formula & symmetry & case & theory & remark & E_bind for the most energetically favourable geometry found (positive if bound) [eV] \\
\hline
Cu & Fm-3m & substitutional Mg-S pair (both on Cu sites), supercell size: 108 sites & PBEsol on rescaled r2SCAN geometries & the same calculation in r2SCAN missed its lab check on indium's pairs in Cu and Ag & 0.169 \\